Simulation summary

According to r2SCAN, an O atom (bonded to 2 Ga and 2 Zn; 3.33 Å from the defect) at interstitial H (charge +1; as a hydroxyl; nearest metals Ga at 2.4 Å, Zn at 2.7 Å, Zn at 2.9 Å, Zn at 2.9 Å and Ga at 3.1 Å) in amorphous InGaZnO$_4$ with a low mass density of 5.24 g cm⁻³ (remark: such values missed their lab check; a learned potential made the glass) has a ¹⁷O QCC (C_Q) of 4.37 MHz and a quadrupole asymmetry parameter η of 0.75.